Computed values

Sn₃TeSeS₄, sheet / DFT-LDA / E_mix (reference: Sn₃Se₂S₄ and Sn₃Te₂S₄ sheets of the same type): 3.788 meV per atom